According to r2SCAN+rVV10, Ge(100)-(2×1) with each dimer capped by two Cl, one per atom, plus 18.8 adsorbed O per nm² (1.28 nm² cell) (remark: a rebuilt layer, which a real surface needn't reach; from a provisional projection) has a back-bond strength as mean ICOHP before modification, Ge–Ge bonds that stay intact at surface Ge bonding to 2 added O of -5.14 eV and a ⟨ICOHP⟩ of intact Ge–Ge backbonds, after modification, surface Ge with 2 added O of -5.38 eV.